According to HSE06 hybrid DFT, S at the Al position in a-Al40O60 (at.%) (mean over sites) (remark: this method missed its lab check; a learned potential made the glass; only 3 of 6 sites gave a value; often inside a band) has a vertical level above valence band (charge +1 to +2) of -0.81 eV and a vertical level below conduction band (charge +1 to +2) of 6.31 eV.